Simulation summary

crystal; symmetry; case; functional; wavenumber of the lowest-lying optical phonon at the Brillouin zone centre (negative if imaginary) [1/cm]
orthorhombic GaNi; Cmcm, no. 63; in the unit cell of NbGa; MACE-MPA-0 (machine-learned potential); 56.35